Simulation summary

## Y6CN2 (C2/m, monoclinic)
DFT-r2SCAN results
enthalpy of formation: -0.97 eV per atom

## LuCu4In (F-43m, cubic)
DFT-r2SCAN results
current spin polarization P (majority minus minority): 0.00 %
lowest plasma frequency ω_p along any direction: 2.01 eV
maximum directional plasma frequency ω_p,max: 2.01 eV
ρλ product: 70.8 10⁻¹⁶ Ω m²
ρλ along the best axis: 70.8 10⁻¹⁶ Ω m²
ρ × λ (worst-case axis): 70.8 10⁻¹⁶ Ω m²